Simulation summary

crystal, system, method, D(E) averaged from about 0.4 eV below to about 0.4 eV above E_F [states/eV per atom]
4H hexagonal silver, "gallium at a substitutional site (site 2 of 2), 2.78% Ga doping", r²SCAN, 0.283